Relaxed structures from a DFT study of the reaction C3H8(g) → CH(CH3)2* + H* (dissociative adsorption; CH(CH3)2 goes to the Ga atom and H to the N atom) at two top atoms that face each other across a trough (bare Ga and bare N) on clean GaN(10-10)

They can include metastable forms and reference structures, such as a clean host or a free molecule. Learned potentials proposed many of the starting structures, and made any amorphous part.

A slab (C3Ga48H24N48), relaxed in r2SCAN+rVV10 with the first 48 atoms held:
123
Lattice="12.7076 0 0 0 10.3482 0 0 0 25" pbc="T T F"
H 0 4.658 6
H 3.177 4.658 6
H 6.354 4.658 6
H 9.531 4.658 6
H 0 9.832 6
H 3.177 9.832 6
H 6.354 9.832 6
H 9.531 9.832 6
H 0 2.281 6.529
H 3.177 2.281 6.529
H 6.354 2.281 6.529
H 9.531 2.281 6.529
H 0 7.455 6.529
H 3.177 7.455 6.529
H 6.354 7.455 6.529
H 9.531 7.455 6.529
Ga 0 0 7.483
Ga 3.177 0 7.483
Ga 6.354 0 7.483
Ga 9.531 0 7.483
N 0 1.949 7.483
N 3.177 1.949 7.483
N 6.354 1.949 7.483
N 9.531 1.949 7.483
Ga 0 5.174 7.483
Ga 3.177 5.174 7.483
Ga 6.354 5.174 7.483
Ga 9.531 5.174 7.483
N 0 7.123 7.483
N 3.177 7.123 7.483
N 6.354 7.123 7.483
N 9.531 7.123 7.483
Ga 1.589 2.587 8.4
Ga 4.765 2.587 8.4
Ga 7.942 2.587 8.4
Ga 11.119 2.587 8.4
N 1.589 4.536 8.4
N 4.765 4.536 8.4
N 7.942 4.536 8.4
N 11.119 4.536 8.4
Ga 1.589 7.761 8.4
Ga 4.765 7.761 8.4
Ga 7.942 7.761 8.4
Ga 11.119 7.761 8.4
N 1.589 9.71 8.4
N 4.765 9.71 8.4
N 7.942 9.71 8.4
N 11.119 9.71 8.4
N 1.589 1.924 10.221
N 4.766 1.923 10.219
N 7.942 1.924 10.221
N 11.12 1.924 10.222
Ga 1.589 5.132 10.246
Ga 4.765 5.132 10.245
Ga 7.941 5.132 10.246
Ga 11.119 5.132 10.246
N 1.588 7.097 10.22
N 4.766 7.097 10.22
N 7.943 7.097 10.22
N 11.119 7.098 10.221
Ga 1.588 10.309 10.245
Ga 4.765 10.308 10.245
Ga 7.943 10.308 10.245
Ga 11.12 10.307 10.247
Ga 0.003 2.586 11.109
Ga 3.18 2.586 11.111
Ga 6.351 2.586 11.111
Ga 9.53 2.586 11.107
Ga 0 7.761 11.107
Ga 3.176 7.76 11.105
Ga 6.354 7.76 11.106
Ga 9.531 7.761 11.107
N 0 4.522 11.163
N 3.177 4.522 11.161
N 6.353 4.522 11.163
N 9.53 4.522 11.164
N 0.001 9.697 11.166
N 3.176 9.695 11.162
N 6.354 9.695 11.162
N 9.531 9.696 11.165
N 0.003 1.905 13.002
N 3.179 1.907 12.989
N 6.353 1.906 12.994
N 9.531 1.905 12.999
N 0 7.08 12.997
N 3.175 7.077 12.994
N 6.355 7.076 12.995
N 9.53 7.079 12.998
Ga 0.003 5.132 13.086
Ga 3.179 5.128 13.083
Ga 6.347 5.127 13.087
Ga 9.529 5.132 13.088
Ga 0.001 10.307 13.09
Ga 3.177 10.309 13.082
Ga 6.355 10.307 13.083
Ga 9.531 10.307 13.089
Ga 1.595 2.724 13.643
Ga 7.94 2.725 13.634
Ga 11.121 2.727 13.635
Ga 1.59 7.9 13.633
Ga 4.765 7.896 13.628
Ga 7.941 7.899 13.634
Ga 11.119 7.9 13.634
Ga 4.764 2.713 13.672
N 1.589 4.519 13.894
N 4.763 4.515 13.9
N 7.94 4.516 13.894
N 11.12 4.518 13.892
N 1.591 9.691 13.898
N 4.765 9.685 13.887
N 7.941 9.69 13.896
N 11.12 9.69 13.895
H 4.86 1.544 15.423
H 2.463 1.44 16.041
H 2.932 3.173 16.05
C 4.563 1.797 16.466
C 3.096 2.197 16.519
H 5.418 3.788 16.506
H 4.705 0.827 16.951
H 6.541 2.513 17.005
C 5.5 2.842 17.047
H 2.763 2.286 17.556
H 5.256 3.028 18.095

A slab (C3Ga48H24N48), relaxed in r2SCAN+rVV10 with the first 48 atoms held:
123
Lattice="12.7076 0 0 0 10.3482 0 0 0 25" pbc="T T F"
H 0 4.658 6
H 3.177 4.658 6
H 6.354 4.658 6
H 9.531 4.658 6
H 0 9.832 6
H 3.177 9.832 6
H 6.354 9.832 6
H 9.531 9.832 6
H 0 2.281 6.529
H 3.177 2.281 6.529
H 6.354 2.281 6.529
H 9.531 2.281 6.529
H 0 7.455 6.529
H 3.177 7.455 6.529
H 6.354 7.455 6.529
H 9.531 7.455 6.529
Ga 0 0 7.483
Ga 3.177 0 7.483
Ga 6.354 0 7.483
Ga 9.531 0 7.483
N 0 1.949 7.483
N 3.177 1.949 7.483
N 6.354 1.949 7.483
N 9.531 1.949 7.483
Ga 0 5.174 7.483
Ga 3.177 5.174 7.483
Ga 6.354 5.174 7.483
Ga 9.531 5.174 7.483
N 0 7.123 7.483
N 3.177 7.123 7.483
N 6.354 7.123 7.483
N 9.531 7.123 7.483
Ga 1.589 2.587 8.4
Ga 4.765 2.587 8.4
Ga 7.942 2.587 8.4
Ga 11.119 2.587 8.4
N 1.589 4.536 8.4
N 4.765 4.536 8.4
N 7.942 4.536 8.4
N 11.119 4.536 8.4
Ga 1.589 7.761 8.4
Ga 4.765 7.761 8.4
Ga 7.942 7.761 8.4
Ga 11.119 7.761 8.4
N 1.589 9.71 8.4
N 4.765 9.71 8.4
N 7.942 9.71 8.4
N 11.119 9.71 8.4
N 1.59 1.924 10.221
N 4.766 1.923 10.219
N 7.942 1.924 10.221
N 11.12 1.924 10.222
Ga 1.589 5.132 10.246
Ga 4.765 5.132 10.246
Ga 7.941 5.132 10.246
Ga 11.119 5.132 10.246
N 1.588 7.097 10.22
N 4.766 7.097 10.22
N 7.943 7.097 10.22
N 11.119 7.098 10.221
Ga 1.588 10.309 10.245
Ga 4.765 10.308 10.245
Ga 7.943 10.308 10.245
Ga 11.12 10.307 10.247
Ga 0.002 2.586 11.108
Ga 3.181 2.586 11.112
Ga 6.35 2.586 11.112
Ga 9.531 2.586 11.107
Ga 0 7.761 11.106
Ga 3.176 7.76 11.105
Ga 6.354 7.76 11.106
Ga 9.53 7.761 11.107
N 0 4.522 11.164
N 3.177 4.522 11.162
N 6.353 4.522 11.164
N 9.53 4.522 11.164
N 0.001 9.697 11.166
N 3.176 9.695 11.162
N 6.354 9.695 11.162
N 9.53 9.696 11.165
N 0.002 1.904 13.001
N 3.18 1.907 12.99
N 6.352 1.906 12.994
N 9.532 1.904 12.998
N 0 7.079 12.997
N 3.176 7.077 12.994
N 6.355 7.077 12.996
N 9.53 7.079 12.998
Ga 0.003 5.131 13.087
Ga 3.181 5.128 13.085
Ga 6.346 5.127 13.088
Ga 9.529 5.131 13.088
Ga 0.001 10.306 13.091
Ga 3.176 10.309 13.08
Ga 6.354 10.308 13.081
Ga 9.531 10.306 13.089
Ga 1.595 2.723 13.639
Ga 7.94 2.724 13.631
Ga 11.12 2.727 13.635
Ga 1.59 7.899 13.632
Ga 4.765 7.895 13.629
Ga 7.941 7.9 13.635
Ga 11.119 7.898 13.635
Ga 4.765 2.716 13.681
N 1.589 4.517 13.893
N 4.763 4.519 13.903
N 7.939 4.515 13.894
N 11.119 4.517 13.893
N 1.592 9.69 13.898
N 4.764 9.685 13.888
N 7.94 9.691 13.897
N 11.12 9.689 13.895
H 4.762 1.432 15.328
H 2.831 3.023 16.024
H 2.489 1.277 16.234
C 4.59 1.779 16.371
H 5.211 2.663 16.543
C 3.118 2.112 16.561
H 6.099 0.355 17.017
H 4.452 10.076 17.022
C 5.06 0.61 17.226
H 2.901 2.293 17.616
H 4.971 0.858 18.286

A slab (C3Ga48H24N48), relaxed in r2SCAN+rVV10 with the first 48 atoms held:
123
Lattice="12.7076 0 0 0 10.3482 0 0 0 25" pbc="T T F"
H 0 4.658 6
H 3.177 4.658 6
H 6.354 4.658 6
H 9.531 4.658 6
H 0 9.832 6
H 3.177 9.832 6
H 6.354 9.832 6
H 9.531 9.832 6
H 0 2.281 6.529
H 3.177 2.281 6.529
H 6.354 2.281 6.529
H 9.531 2.281 6.529
H 0 7.455 6.529
H 3.177 7.455 6.529
H 6.354 7.455 6.529
H 9.531 7.455 6.529
Ga 0 0 7.483
Ga 3.177 0 7.483
Ga 6.354 0 7.483
Ga 9.531 0 7.483
N 0 1.949 7.483
N 3.177 1.949 7.483
N 6.354 1.949 7.483
N 9.531 1.949 7.483
Ga 0 5.174 7.483
Ga 3.177 5.174 7.483
Ga 6.354 5.174 7.483
Ga 9.531 5.174 7.483
N 0 7.123 7.483
N 3.177 7.123 7.483
N 6.354 7.123 7.483
N 9.531 7.123 7.483
Ga 1.589 2.587 8.4
Ga 4.765 2.587 8.4
Ga 7.942 2.587 8.4
Ga 11.119 2.587 8.4
N 1.589 4.536 8.4
N 4.765 4.536 8.4
N 7.942 4.536 8.4
N 11.119 4.536 8.4
Ga 1.589 7.761 8.4
Ga 4.765 7.761 8.4
Ga 7.942 7.761 8.4
Ga 11.119 7.761 8.4
N 1.589 9.71 8.4
N 4.765 9.71 8.4
N 7.942 9.71 8.4
N 11.119 9.71 8.4
N 1.591 1.924 10.222
N 4.765 1.923 10.22
N 7.941 1.924 10.221
N 11.119 1.923 10.221
Ga 1.589 5.131 10.246
Ga 4.765 5.132 10.245
Ga 7.942 5.132 10.245
Ga 11.119 5.132 10.246
N 1.588 7.097 10.22
N 4.765 7.097 10.22
N 7.943 7.097 10.22
N 11.119 7.098 10.221
Ga 1.589 10.308 10.246
Ga 4.765 10.308 10.245
Ga 7.942 10.309 10.245
Ga 11.119 10.307 10.246
Ga 0.001 2.586 11.107
Ga 3.182 2.585 11.114
Ga 6.35 2.586 11.111
Ga 9.53 2.587 11.106
Ga 0 7.76 11.107
Ga 3.176 7.76 11.106
Ga 6.354 7.76 11.105
Ga 9.53 7.761 11.107
N 0 4.522 11.164
N 3.177 4.521 11.162
N 6.354 4.522 11.161
N 9.531 4.522 11.165
N 0 9.696 11.165
N 3.177 9.696 11.164
N 6.354 9.695 11.161
N 9.53 9.696 11.165
N 0 1.903 12.997
N 3.182 1.905 13
N 6.351 1.907 12.991
N 9.532 1.904 12.997
N 0 7.078 12.998
N 3.175 7.076 12.994
N 6.356 7.077 12.994
N 9.528 7.079 12.999
Ga 0.002 5.131 13.088
Ga 3.183 5.127 13.085
Ga 6.349 5.128 13.083
Ga 9.528 5.131 13.089
Ga 0 10.305 13.089
Ga 3.177 10.307 13.086
Ga 6.352 10.308 13.078
Ga 9.529 10.306 13.089
Ga 1.591 2.723 13.633
Ga 7.94 2.723 13.63
Ga 11.12 2.726 13.634
Ga 1.59 7.898 13.634
Ga 4.765 7.893 13.628
Ga 7.94 7.902 13.636
Ga 11.118 7.898 13.635
Ga 4.769 2.714 13.689
N 1.591 4.514 13.892
N 4.767 4.52 13.896
N 7.94 4.514 13.894
N 11.119 4.516 13.893
N 1.589 9.689 13.895
N 4.766 9.683 13.889
N 7.938 9.694 13.898
N 11.118 9.688 13.894
H 6.096 1.157 15.736
H 4.561 2.048 15.671
H 6.426 3.601 16.315
C 5.369 1.693 16.355
H 4.24 10.241 16.753
C 6.002 2.895 17.034
C 4.713 0.705 17.306
H 5.263 3.436 17.629
H 6.799 2.569 17.705
H 3.962 1.198 17.926
H 5.467 0.275 17.97
